DFT results

Within DFT-r2SCAN, YNbN2 in No. 194 is found to have a density ρ of 7.16 g/cm3 and a cohesive energy Ec of 6.68 eV per atom. The (110) surface of NiRu2Al3 in Cmmm (no spin) was studied in DFT-r2SCAN, where its E_surf equals 2.7 J m-2. Within DFT-r2SCAN, La3Pd4As4 in Immm is found to have a modulus of rigidity (G) of 45 GPa and an elastic modulus (E) of 117 GPa. chalcopyrite AgGaS2 in I-42d was studied in DFT-r2SCAN, where its density ρ equals 4.66 g/cm3, its E_compound − E_competing phases equals -71 meV/atom and its cohesive energy Ec equals 3.54 eV per atom. In experiments on AgGaS2 (I-42d), the density is 4.69 g/cm³ (single crystal, 298 K, X-ray diffraction). Ta2CTe2 in No. 164 was studied in DFT (LDA), where its magnetic moment equals 0.0 Bohr magnetons per atom. Within RPBE, the LiCu2S2 (10-11) surface in No. 164 (slab: large) is found to have a RPBE ΔE_ads(*Cl) of 0.35 eV. Sr6YGa(BO3)6 in No. 148 was studied in DFT-r2SCAN, where its magnetic moment equals 0.0 Bohr magnetons per atom. Within DFT-r2SCAN, the Hf6ON (2-1-13) surface in No. 148 is found to have a work function φ of 3.9 eV. Within DFT-PBEsol, the B1 zirconium mononitride (100) surface is found to have a work function φ of 2.3 eV. Experimentally, ZrN (Fm-3m) has a work function of 3.9 eV. Within r2SCAN+rVV10, the Y6GaSe4S (131) surface in No. 12 is found to have an E_surf of 0.8 J m-2. Dilute-limit Mo incorporation in MAX-phase Hf2SnN was studied in DFT-r2SCAN, where its solution energy of Mo equals 0.26 eV, its ΔH_sol(Mo) at saturation equals 0.41 eV and its change in crystal volume on incorporating a single molybdenum impurity equals -3.4 Å3. Within r2SCAN+rVV10, the Cu2CdSnTe3Se (021) surface in No. 8 (remark: may be polar) is found to have an E_surf of 0.5 J m-2. TlGaF6 in R-3 was studied in r2SCAN+rVV10, where its density ρ equals 6.29 g/cm3, its E_compound − E_competing phases equals 26 meV/atom and its cohesive energy Ec equals 3.82 eV per atom. Within DFT-r2SCAN, KLiSi2O5 in No. 4 is found to have a r2SCAN high-frequency relative permittivity of 2.40. TiCo4Al3 in No. 139 was studied in DFT-r2SCAN, where its magnetic moment equals 0.0 Bohr magnetons per atom. BaZn(SeO3)2 in P21/c was studied in DFT-r2SCAN, where its formation enthalpy equals -1.6 eV per atom.